{"compound": "B1 Pt2", "space_group": "Fddd", "system": "H_i^0, 24-atom cell, B-rich", "method": "LDA", "remark": "doubtful: it includes the strain energy of another functional's geometry", "formation energy [eV]": 0.11}
{"compound": "N2 Ti4 Zn1", "space_group": "Cmcm", "system": "V_Ti^0 (3-fold site), 42-atom cell, from the pure elements", "method": "SCAN+rVV10", "remark": "doubtful: it includes the strain energy of another functional's geometry", "formation energy [eV]": 3.41}
{"compound": "Ag1 La5 S8", "space_group": "I-4", "system": "V_S^0 (site 1 of 2), 28-atom cell, from the pure elements", "method": "r2SCAN", "formation energy [eV]": 3.17}
{"compound": "Mg1 Ni1 Zn11", "space_group": "P-1", "system": "O_i^0, 26-atom cell, from the pure elements", "method": "AM05", "remark": "doubtful: it includes the strain energy of another functional's geometry", "formation energy [eV]": -1.90}
{"compound": "Si6 Ti3 V2 Zr1", "space_group": "Pm", "system": "Vac_Ti^0 (next to 8 Si, 2 Ti and 2 V), 24-atom cell, from the pure elements", "method": "r2SCAN+SOC", "remark": "doubtful: it includes the strain energy of another functional's geometry", "formation energy [eV]": 2.04}
{"compound": "TiMo3Se3Te5", "space_group": "P1", "system": "neutral Te vacancy (site 1 of 5), 24-atom cell, from the pure elements", "method": "r2SCAN+rVV10", "formation energy [eV]": 3.03}
{"compound": "Ba1 Bi1 La1", "space_group": "I4/mmm", "system": "La_Ba^0, 30-atom cell, from the pure elements", "method": "r2SCAN+SOC", "remark": "doubtful: it includes the strain energy of another functional's geometry", "formation energy [eV]": 0.59}
{"compound": "Cu1 O8 P2 Zn2", "space_group": "P-1", "system": "V_O^0 (site 3 of 4), 26-atom cell, from the pure elements", "method": "PBEsol", "formation energy [eV]": 4.42}
{"compound": "Cs1 Te5 Ti1 U1", "space_group": "Pmma", "system": "V_Te^0 (4-fold site), 32-atom cell, from the pure elements", "method": "r2SCAN", "remark": "doubtful: it includes the strain energy of another functional's geometry", "formation energy [eV]": 0.94}
{"compound": "Ba1 N1 Pt1", "space_group": "P4_2/mmc", "system": "O_i^0, 24-atom cell, from the pure elements", "method": "PBEsol", "remark": "doubtful", "formation energy [eV]": -1.59}
{"compound": "B1 Y1", "space_group": "R-3m", "system": "Y_i^0, 28-atom cell, B-rich", "method": "r2SCAN+D3(BJ)-ATM", "formation energy [eV]": 5.30}
{"compound": "As1 Cu1 Ge1 Te1", "space_group": "R3m", "system": "As_i^0, 28-atom cell, from the pure elements", "method": "rev-vdW-DF2", "remark": "doubtful: it includes the strain energy of another functional's geometry", "formation energy [eV]": 1.76}
{"compound": "In5Ga3As4Sb4", "space_group": "P1", "system": "neutral Sb vacancy (site 4 of 4), 32-atom cell, from the pure elements", "method": "WC", "remark": "doubtful: it includes the strain energy of another functional's geometry", "formation energy [eV]": 1.86}
{"compound": "Au2 Ba1 Ga1 Si1", "space_group": "P4/nmm", "system": "V_Ga^0, 30-atom cell, from the pure elements", "method": "vdW-DF-cx", "remark": "doubtful: it includes the strain energy of another functional's geometry", "formation energy [eV]": 1.38}
{"compound": "Pt2 S1 Se5 Ta1", "space_group": "P3m1", "system": "V_Pt^0 (next to 3 S and 3 Se), 36-atom cell, from the pure elements", "method": "r2SCAN+SOC", "remark": "doubtful: it includes the strain energy of another functional's geometry", "formation energy [eV]": 3.97}
{"compound": "Mg1 Rh1 Zr2", "space_group": "P4mm", "system": "V_Mg^0, 32-atom cell, from the pure elements", "method": "r2SCAN", "formation energy [eV]": 2.35}
{"compound": "Zr2Sn2S7Se", "space_group": "Pm", "system": "neutral S vacancy (site 5 of 5), 24-atom cell, from the pure elements", "method": "LDA", "remark": "doubtful: it includes the strain energy of another functional's geometry", "formation energy [eV]": 1.23}
{"compound": "As1 Ga2 N1", "space_group": "R3m", "system": "V_Ga^0 (4-fold site), 28-atom cell, from the pure elements", "method": "LDA", "remark": "doubtful: it includes the strain energy of another functional's geometry", "formation energy [eV]": 0.93}
{"compound": "La3 Sb4 Y1", "space_group": "Cmmm", "system": "O_i^0, 32-atom cell, from the pure elements", "method": "WC", "remark": "doubtful: it includes the strain energy of another functional's geometry", "formation energy [eV]": -2.89}
{"compound": "Ag1 F6 Pd1 Rb2", "space_group": "I4/mmm", "system": "Ag_i^0, 30-atom cell, from the pure elements", "method": "HSE06", "remark": "doubtful: it includes the strain energy of another functional's geometry", "formation energy [eV]": 0.68}
{"compound": "Au3 Ga6 Sr2", "space_group": "P31m", "system": "Ga_i^0, 33-atom cell, from the pure elements", "method": "r2SCAN", "formation energy [eV]": 0.88}
{"compound": "Al2 As3 In2 P1", "space_group": "Amm2", "system": "Al_P^0, 32-atom cell, from the pure elements", "method": "PBEsol", "formation energy [eV]": 2.91}
{"compound": "Li1 Mn2 Se6 Zr1", "space_group": "P-3m1", "system": "Se_Mn^0, 30-atom cell, from the pure elements", "method": "HSE06", "remark": "doubtful: it includes the strain energy of another functional's geometry", "formation energy [eV]": 2.49}
{"compound": "CdAl2S3Se", "space_group": "P1", "system": "neutral S-on-Se antisite, 35-atom cell, from the pure elements", "method": "BLYP", "remark": "doubtful: it includes the strain energy of another functional's geometry", "formation energy [eV]": -0.43}
{"compound": "Ca1 P3 Rh4", "space_group": "P4/mmm", "system": "V_Rh^0, 32-atom cell, from the pure elements", "method": "SCAN", "remark": "doubtful: it includes the strain energy of another functional's geometry", "formation energy [eV]": 1.78}
{"compound": "Cd3 Mg2 S4 Te1", "space_group": "R3m", "system": "V_Mg^0 (next to 1 S and 3 Te), 40-atom cell, from the pure elements", "method": "r2SCAN+D3(BJ)-ATM", "remark": "doubtful", "formation energy [eV]": 3.75}
{"compound": "La6 P2 Se3 Sn1", "space_group": "P-1", "system": "V_P^0, 36-atom cell, from the pure elements", "method": "r2SCAN", "formation energy [eV]": 4.45}
{"compound": "α-lithium nitridovanadate", "system": "Vac_Li^0 (next to 4 Li, 4 N and 2 V), 48-atom cell, from the pure elements", "method": "r2SCAN", "formation energy [eV]": 2.43}
{"compound": "W5MoN6", "space_group": "P3m1", "system": "neutral W vacancy (site 5 of 5), 48-atom cell, from the pure elements", "method": "r2SCAN+SOC", "remark": "doubtful: it includes the strain energy of another functional's geometry", "formation energy [eV]": 1.29}
{"compound": "TiBiAl2O6", "space_group": "R3", "system": "neutral Li interstitial, 40-atom cell, from the pure elements", "method": "r2SCAN", "remark": "doubtful: the run may have ended in a false, metastable or unconverged electronic or spin state", "formation energy [eV]": 0.22}
{"compound": "Sc2 Si1 Zn3", "space_group": "Fmmm", "system": "V_Zn^0 (site 2 of 2), 36-atom cell, from the pure elements", "method": "r2SCAN", "formation energy [eV]": 1.39}
{"compound": "Ge1 Sb3 Sc1 Te7", "space_group": "P3m1", "system": "Ge_Te^0 (site 2 of 7), 36-atom cell, from the pure elements", "method": "r2SCAN", "remark": "doubtful: it includes the strain energy of another functional's geometry", "formation energy [eV]": 1.49}